zinc-blende BN, oxygen–vacancy defect pair (O(N)–V(B)), charge 0, spin 1, about C3v symmetry, nucleus: B with 4 N at 1.56 Å, 2.88 Å from the atom with the most spin, mean of 6 alike / r2SCAN on HSE06 geometries / CQ(¹¹B) -0.04 MHz / net spin within the atom's Voronoi cell -0.002 electrons